Computed values

compound & system & method & remark & result \\
\hline
amorphous HfO2 with a surface OH density of 6.7 nm⁻² & surface Hf atom (bonded to 6 O, and to O of the adsorbate; 3.0 Å below the adsorbate-free surface's top heavy atom) beside intact adsorbed SO2, adsorption density 0.84 nm⁻² & HSE06 ΔSCF on r2SCAN+rVV10 geometries & its lab check passed, but had no case like this; one small patch, and a learned potential made the glass; less sure for a transition metal in a compound & Hf 4f7/2 chemical shift referenced to the substrate's own Hf 4f7/2 line 0.43 eV \\
(101)-oriented α-cristobalite SiO2 with a single-silanol surface concentration of 4.9 × 10¹⁴ cm⁻² & C atom (bonded to 3 C and Al; one of 3 alike) of intact adsorbed Al(tBu)3, adsorption density 0.61 nm⁻² & r2SCAN+rVV10 & - & bonded C–C distance 1.53 angstrom; C–Al bond length 2.02 angstrom; height z (z = 0 at the top heavy atom of the adsorbate-free surface) 2.4 angstrom \\